Compound, Symmetry, Case, Theory, Result
monoclinic LiY4AlSi2, C2/m, -, r²SCAN, density 3.87 g/cm³; energy above competing phases 91 meV/atom; cohesive energy 4.42 eV/atom; states at Fermi level 0.40 per eV per atom
RbCuAu4, Cmmm, (131) surface, r²SCAN, work function 3.60 eV
monoclinic Y2Cu3O6, C2/m, -, "a learned potential, on slabs that it relaxed and DFT didn't", "mean surface energy of the equilibrium shape, from slabs that a learned potential relaxed and DFT didn't 0.83 J/m²; share of the equilibrium shape on its main form of face, from slabs that a learned potential relaxed and DFT didn't 57 %; flatness of the equilibrium shape, from slabs that a learned potential relaxed and DFT didn't 2.81; elongation of the equilibrium shape, from slabs that a learned potential relaxed and DFT didn't 1.01; sphericity of the equilibrium shape, from slabs that a learned potential relaxed and DFT didn't 0.77"
trigonal CsRbNi9In11, P-3m1, -, r²SCAN+rVV10, density 7.25 g/cm³; energy above competing phases 15 meV/atom; cohesive energy 3.62 eV/atom; states at Fermi level 0.45 per eV per atom
monoclinic AgCd11Zn4Te15F, Cm, -, HSEsol, volume 32.2 Å³/atom
Ba4CuScHf2O9Se, P4/nmm, -, r²SCAN, volume 16.1 Å³/atom
monoclinic InAlO3, C2/m, -, r²SCAN, density 5.35 g/cm³; energy above competing phases 37 meV/atom; cohesive energy 5.45 eV/atom
orthorhombic PdF2, Pbcn, -, HSE06, net magnetic moment 0.00 μB/atom
tetragonal GdIr2Si2, I4/mmm, -, r²SCAN, bulk modulus 184 GPa
orthorhombic Ag14Sb12O37, Imm2, -, r²SCAN, volume 13.2 Å³/atom
(NH4)3CsSn4F12, R3, -, r²SCAN, density 3.28 g/cm³; cohesive energy 3.70 eV/atom
Zr8Pb3C7, R-3m, -, r²SCAN, density 8.02 g/cm³; energy above competing phases 23 meV/atom; cohesive energy 6.79 eV/atom; states at Fermi level 0.28 per eV per atom